DFT results

With PBE, we obtain for a (112̄0)-oriented In₂NP surface (space group P3m1) (thickness t = 7.8 Å) an average distance from each atom to its closest neighbor of 2.227 angstrom, a z_max − z_min of the slab's atomic positions of 6.945 angstrom and a closest atom–atom distance of 2.081 angstrom.

With PBEsol, we obtain for Sn substituting for Zr (site 1 of 2) in HfZr3Nb2N6 (space group P-6m2) (16.7% Sn) a mean density of states in a window of roughly ±0.4 eV centred on E_F of 0.320 states/eV per atom.

With PBEsol, we obtain for the (100) surface of MnP-type PdSi (space group Pnma) (11.1 Å film) a mean density of states in a window of roughly ±0.2 eV centred on E_F of 0.365 states/eV per atom.

Calculations on N substituting for O (site 3 of 3) in SiO2 (space group Ima2) (12.5% N) with r2SCAN+D4 yield a total spin magnetic moment of the cell of 1 Bohr magnetons and a max. atomic spin moment m_s of 0.576 Bohr magnetons.

With r2SCAN, we obtain for Nb replacing vanadium (Nb(V)) (14-fold site) in V₅B₂Si T2 phase (5% Nb doping) a mean density of states in a window of roughly ±0.4 eV centred on E_F of 0.441 states/eV per atom.

Calculations on neutral Se on the Mo site (SeMo) (site 1 of 4) in ordered MoS₀.₂₅Se₁.₇₅ (space group P3m1) (pure-element reservoirs, 36-atom supercell) with MACE-MPA-0+D3(BJ) (machine-learned potential) yield an E_form of 4.2 eV.

Calculations on SrPbO₃ (space group Imma) with r2SCAN yield a bulk modulus B of 122 GPa.

Calculations on a (0001)-oriented ordered W₀.₂₅Mo₀.₇₅ surface (space group R3̄m) (thickness t = 3.6 Å) with PBE yield a mean density of states in a window of roughly ±0.2 eV centred on E_F of 1.455 states/eV per atom.